Simulation summary

When the Ca-Ti pair (Ca_{Al}–Ti_{Al}) in aluminum nitride (charge -1, spin 1/2, about Cs symmetry, nucleus: Al with 4 N at 1.83 to 1.90 Å, 3.1 Å from the atom with the most spin, mean of 2 alike) is calculated with HSE06 (remark: the isotropic part lacks core polarization), the ²⁷Al isotropic hyperfine coupling constant is 15.5 MHz and the axial part b of the aluminum-27 hyperfine interaction (A∥ = A_iso + 2b) is 0.89 MHz.